First-principles data

| Compound | Case | Theory | Remark | Result |
|---|---|---|---|---|
| α-quartz SiO2(0001) with 9.7 geminal silanols per nm² | etch step (*O)Si(OH)3 + H2O(g) + H2O(g) → *OH + H2O(g) + Si(OH)4(g) (H2O breaking the last Si-O back bond, with a second H2O as the proton's relay; once the site has reacted with 1 H2O), 1.44 nm² cell | HSE06-D3(BJ)//r2SCAN+rVV10 with a ωB97M-V cluster correction | not checked against measurements | energy of co-adsorption of both molecules prior to reaction (exothermic negative) -1.23 eV |
| β-Si3N4(0001) slab covered with 6.0 F/nm² and 6.0 NH/nm² | etch step (*N)SiF3 + HF(g) + NH3(g) → *NH + NH3(g) + SiF4(g) (HF breaking the last Si-N back bond, with NH3 as the proton's relay; once the site has reacted with 2 HF), 1.50 nm² surface cell | HSE06-D3(BJ)//r2SCAN+rVV10 | not checked against measurements | energy of co-adsorption of both molecules prior to reaction (exothermic negative) -1.20 eV; reaction energy from separated reactants to separated products -0.72 eV; final-state energy relative to the separated reactants (products still adsorbed) -1.46 eV; ΔE for desorbing both volatile reaction products 0.74 eV |